{"compound": "bare Si0.5Ge0.5(100), with buckled dimers (p(2×2))", "system": "surface Si atom (bonded to Si and 2 Ge, and to C of the adsorbate; 0.5 Å below the adsorbate-free surface's top heavy atom) beside intact adsorbed hexafluorobutadiene, coverage 0.82 per nm²", "method": "PBEsol ΔSCF on r²SCAN+rVV10 geometries", "remark": "its lab check passed, but had no case like this; one random arrangement of the alloy", "BE(Si 2p3/2) relative to E_vac of the surface prior to adsorption (single-line experimental calibration) [eV]": 104.39, "XPS chemical shift of Si 2p3/2 from the substrate component [eV]": 0.09}
{"compound": "clean NiSi(010) (Pnma setting, b the shortest axis)", "system": "surface Si atom (bonded to 4 Ni and Si, and to Zr of the adsorbate; 0.2 Å above the adsorbate-free surface's top heavy atom) beside intact adsorbed Zr(NMe2)4, 0.44 nm⁻² coverage", "method": "RPBE ΔSCF on r²SCAN+rVV10 geometries", "remark": "its lab check passed, but had no case like this; the thin slab distorts; the surface is metastable, as it has a lower form; partly dissociated, with a bond stretched by over 18%", "BE(Si 2p3/2) relative to the Fermi edge with single-line experimental calibration [eV]": 98.78, "XPS chemical shift of Si 2p3/2 from the substrate component [eV]": -0.89}
{"compound": "α-cristobalite SiO2(101) with 2.4 OSiMe3 and 2.4 OH per nm²", "system": "surface Si atom (bonded to O and 2 C, and to N of the adsorbate; 1.5 Å below the adsorbate-free surface's top heavy atom) beside reacted NH (turned into CH4N (with CH3 from the slab, on Si)), coverage 0.61 per nm²", "method": "HSE06 ΔSCF on r²SCAN+rVV10 geometries", "remark": "its lab check passed, but had no case like this; one of several forms of this termination; other products may be lower", "BE(Si 2p3/2) relative to E_vac of the surface prior to adsorption (single-line experimental calibration) [eV]": 106.29, "XPS chemical shift of Si 2p3/2 from the substrate component [eV]": -1.58}
{"compound": "adsorbate-free β-Si3N4(0001)", "system": "surface Si atom (bonded to H and 3 N; 0.2 Å below the adsorbate-free surface's top heavy atom; one of 2 alike) beside reacted Si2H6 (split into SiH2 (on N and Si), H (on Si) and SiH3 (on N and Si)), 0.67 nm⁻² coverage", "method": "PBEsol ΔSCF on r²SCAN+rVV10 geometries", "remark": "its lab check passed, but had no case like this; the surface is metastable, as it has a lower form; other products may be lower", "BE(Si 2p3/2) relative to E_vac of the surface prior to adsorption (single-line experimental calibration) [eV]": 106.84, "XPS chemical shift of Si 2p3/2 from the substrate component [eV]": 0.12}